Simulation summary

Q: What does hybrid DFT (HSE06) give for arsenopyrite-type FeSbS?
A: The calculated direct gap Eg^dir is 1.67 eV.

Q: What does r2SCAN+rVV10 give for Ni2PdCl6 (space group #11)?
A: The maximum local moment m_max is 1.59 μB, the magnetization is 0.00 T and the energy of the lowest non-ferromagnetic order relative to the ferromagnetic state is -5 meV per magnetic atom.